Calculated properties

With r2SCAN+rVV10, we obtain for the etch step (*N)2(*NH)Si(OH) + HF(g) + HF(g) → (*N)2(*NH)SiF + HF(g) + H2O(g) (HF replacing OH, with a second HF as the proton's relay) on OH/NH-terminated β-Si₃N₄(0001) (6.0 OH/nm², 6.0 NH/nm²) (1.50 nm² surface cell) (remark: one edge is a state of the slab's back; the surface is metastable, as it has a lower form) a highest occupied level of the slab (before the step, relative to vacuum) of -6.62 eV, a lowest unoccupied level of the slab (before the step, relative to vacuum) of -2.00 eV, a highest occupied level of the slab (after the step, with any gaseous product gone, relative to vacuum) of -6.57 eV and a lowest unoccupied level of the slab (after the step, with any gaseous product gone, relative to vacuum) of -1.95 eV.
With r2SCAN+rVV10, we obtain for the etch step (*Si)GeH2(OH) + HCl(g) → *SiH + GeH2Cl(OH)(g) (HCl breaking the last Ge-Si back bond) on slab of Si(111) whose top-layer atoms are each capped with one H (1.15 nm² surface cell) (remark: its k-points omit Γ, so the gap may be too wide) a highest occupied level of the slab (before the step, relative to vacuum) of -5.33 eV, a lowest unoccupied level of the slab (before the step, relative to vacuum) of -3.90 eV and a highest occupied level of the slab (after the step, with any gaseous product gone, relative to vacuum) of -5.05 eV.
Calculations on the etch step (*O)3Si(CH3) + H2O(g) → (*O)3Si(OH) + CH4(g) (H2O replacing CH3) on non-crystalline SiO₂ carrying 4.1 Si-CH₃ moieties per nm² (initial d(Si-O) = 1.61, 1.64, 1.66 Å and d(Si-C) = 1.84 Å at the reacting Si, 1.84 Å bond broken, cell area 1.45 nm²) with r2SCAN+rVV10 (remark: may include the release of crowding strain; one patch of a glass that a learned potential made; one site of one small amorphous model) yield a highest occupied level of the slab (after the step, with any gaseous product gone, relative to vacuum) of -7.10 eV, a lowest unoccupied level of the slab (after the step, with any gaseous product gone, relative to vacuum) of -1.11 eV and a change in the cell's outward dipole (after the step, with any gaseous product gone, from the surface before the step) of 0.01 e Å.